Calculated properties

Crystal & Space group & System & Theory & Result \\
\hline
FeRh2S4 & P-1 & +1% uniaxial strain along [001] & hybrid DFT (HSE06) & theoretical E_gap 0.00 eV \\
SnCu2SbBi2 & Cm & - & BEEF-vdW & heat of formation 0.10 eV per atom \\
Ag2Te2S & C2/m & +3% uniaxial strain along [010] & DFT (r2SCAN) & V/N 27.5 Å3/atom \\
YAg & Cmcm & - & WC & DOS near EF (about ±0.2 eV) 0.910 states/eV per atom; average band velocity magnitude at EF 3.021 10⁵ m/s \\